{"compound": "As₄Se₃S₃", "system": "atomically thin sheet, uniaxial ε = +4% along the shortest lattice translation", "method": "GGA-PBE", "remark": "doubtful", "E_vac − E_CBM [eV]": 3.63}
{"compound": "orthorhombic TaNb₃P₄", "space_group": "Pmm2", "system": "-1.2% biaxial strain parallel to (010)", "method": "r2SCAN meta-GGA", "mean atomic volume [Å³ per atom]": 15.6}
{"compound": "TaNbN2", "space_group": "P-6m2", "system": "+3% biaxial strain in the (11-20) plane", "method": "GGA-PBE", "ε⊥ (normal to the (11-20) plane) [%]": -1.676}
{"compound": "SnSSe", "system": "atomically thin sheet", "method": "r2SCAN meta-GGA", "calculated bandgap [eV]": 1.33}